Simulation summary

| Compound | Case | Theory | Remark | ⁶⁷Zn quadrupole coupling constant (C_Q) [MHz] |
|---|---|---|---|---|
| amorphous InGaZnO<sub>4</sub> quenched at 3 K/ps | Zn atom (bonded to 5 O; 3.05 Å from the defect) at interstitial H (charge -1; as H on metal; nearest metals Zn at 1.7 Å, In at 2.0 Å, Ga at 2.4 Å, Zn at 3.0 Å and Ga at 3.1 Å) | HSE06 on r²SCAN geometries | such values missed their lab check; a learned potential made the glass; usually not the lowest form at this charge | 12.2 |
| amorphous In-Ga-Zn oxide (In:Ga:Zn = 1:3:2) | Zn atom (bonded to 4 O; 3.87 Å from the defect) at an O vacancy holding one H (charge +1; as H on metal; the missing O was bonded to 1 In and 2 Ga; nearest metals Ga at 1.9 Å, Ga at 1.9 Å, In at 2.7 Å, Zn at 3.4 Å and In at 3.5 Å) | HSE06 on r²SCAN geometries | such values missed their lab check; a learned potential made the glass | -29.3 |
| amorphous In-Ga-Zn-O (In:Ga:Zn = 1:1:4) | Zn atom (bonded to 3 O; to 4 O without the defect; 2.36 Å from the defect) at an O vacancy holding one H (charge +1; as H on metal; the missing O was bonded to 4 Zn; nearest metals Zn at 1.9 Å, Zn at 2.1 Å, Zn at 2.4 Å, Zn at 2.8 Å and Zn at 2.9 Å) | LAK on r²SCAN geometries | such values missed their lab check; a learned potential made the glass | 43.1 |
| amorphous In-Ga-Zn-O (In:Ga:Zn = 1:3:6) | Zn atom (bonded to 4 O at 1.93 to 2.07 Å), quenched sample no. 1, free of defects | r²SCAN with semicore states | such values missed their lab check; a learned potential made the glass | -18.6 |